| compound | symmetry | case | functional | remark | result |
|---|---|---|---|---|---|
| Cd<sub>3</sub>PbSTe<sub>3</sub> | P3m1, #156 | - | r2SCAN+SOC | - | theoretical min. direct gap 0.552 eV |
| AlBAsSb | Pmm2, #25 | - | PBEsol | - | polycrystalline shear wave velocity 3.173 km s⁻¹; elastic-constant Debye temperature T<sub>D</sub> 382.6 K |
| Be<sub>2</sub>CdZn<sub>2</sub>Te<sub>5</sub> | R3m, #160 | - | r2SCAN+SOC | - | average electron effective mass 0.15 m0 |
| Ni<sub>6</sub>Zn<sub>2</sub>N | Fm-3m, #225 | - | r2SCAN+rVV10 | - | density of states N(E) averaged over approximately E<sub>F</sub> ± 0.2 eV 0.638 states/eV per atom |
| Ta<sub>3</sub>Si<sub>4</sub> | I4/mmm, #139 | - | PBEsol | - | average volume per atom 15.0 Å^3/atom |
| BaMgZrSe<sub>4</sub> | P4/nbm, #125 | +2.4% biaxial strain in the (001) plane, other dimensions held | HSE06 | - | theoretical band-gap energy 3.40 eV |
| LaGaAsF | P4/nmm, #129 | - | PET-MAD-S 1.6 (machine-learned potential) | without LO-TO splitting | ω<sub>max</sub>(Γ) 269 cm-1 |
| ZrMo2O8 | C2/c | -0.75% uniaxial strain along [001] | optB88-vdW | - | theoretical band-gap energy 2.94 eV |